PBEsol ΔSCF on r2SCAN+rVV10 geometries predicts that a C atom (in C8H20N2OTa; bonded to N and 3 C) of the adsorbed product of the step O-Ta(NtBu)(NEt2)2* + H2O → O-Ta(NtBu)(NEt2)(OH)* + HNEt2 (earlier: Ta(NtBu)(NEt2)3 binds at O-H and loses NEt2 as HNEt2) on amorphous InGaZnO4 with 6.9 OH per nm² (coverage 0.86 per nm²) (remark: its lab check passed, but had no case like this; one small patch, and a learned potential made the glass; the surface is metastable, as it has a lower form; the product may have lower forms) has a C 1s core ionization energy (relative to the vacuum level of the surface with no adsorbate, calibrated using one experimental peak) of 290.11 eV.
LAK on r2SCAN geometries predicts that an O atom (bonded to 1 In and 3 Zn; 3.53 Å from the defect) at an O vacancy (charge +2; the missing O was bonded to 1 In and 2 Zn; nearest metals In at 2.2 Å, Zn at 2.3 Å, Zn at 2.5 Å, In at 3.2 Å and In at 3.7 Å) in a-InZnO (In:Zn = 5:1) (remark: such values missed their lab check; a learned potential made the glass) has a ¹⁷O C_Q of -2.95 MHz.
ωB97M-V//ωB97X-D3(BJ) predicts that the gas-phase oxidative addition Pt(CH3)2(CO) + HI → PtH(CH3)2I(CO) (remark: this method missed its lab check on transition metals' reaction enthalpies; a species has a lower, rearranged form) has an enthalpy of reaction at 298 K of -78.6 kJ/mol, a reaction Gibbs free energy (T = 100 °C, p = 1 bar) of -24.1 kJ/mol, a reaction Gibbs free energy (T = 200 °C, p = 1 bar) of -9.3 kJ/mol, a reaction Gibbs free energy (T = 300 °C, p = 1 bar) of 5.5 kJ/mol and a reaction Gibbs free energy (T = 400 °C, p = 1 bar) of 20.2 kJ/mol.
r2SCAN+rVV10 gives the reaction O-H* + La(iPrCp)3 → O-La(iPrCp)2* + iPrCpH (first ligand exchange) on α-cristobalite SiO₂(101) with a single-silanol density of 4.9 nm⁻² (1.63 nm² surface cell) a net change over the step in the simulation cell's out-of-plane dipole (positive outwards, initial surface to final surface, any gas-phase product removed) of 0.77 e Å.
HSE predicts that a pair made of N incorporated on the O sublattice and N incorporated on the O sublattice in ferroelectric orthorhombic HfO₂ (charge +3, spin 1/2, on the O site with 3 Hf at a mean 2.10 Å and the O site with 4 Hf at a mean 2.18 Å, about C1 symmetry, nucleus: N with 1 N at 1.17 Å and 3 Hf at 2.24 to 2.70 Å, part of the defect and with the most spin) (remark: the electron may be partly the host's own) has an atomic p spin population ρ_p (PAW sphere) of 0.305 electrons.
rev-vdW-DF2 gives the reaction Me-amd* + CH3OH* → HMe-amd* + CH3O* on Co(0001) (HMe-amd: N,N'-dimethylacetamidine, Me-amd: N,N'-dimethylacetamidinate) (remark: this method missed its lab check) an E_act vs. separately adsorbed reactants of 0.16 eV.
r²SCAN gives Os incorporated on the Al sublattice in AlTi₂N in P6₃/mmc (remark: not checked against measurements) an Os impurity formation energy, referenced to bulk Os and bulk Al of 0.64 eV.
RPBE//rev-vdW-DF2 predicts that the reaction Rh(C2H4)2(acac)* → Rh(CH3C(O)CHC(CH2)O)(C2H4)2* + H* on Rh(211) precovered with 11.2 H per nm² (1.78 nm² cell, acac: acetylacetonate) (remark: the reactant is unbound in this method, so this means little) has an activation energy (E_a) relative to the adsorbed reactant state of 0.71 eV.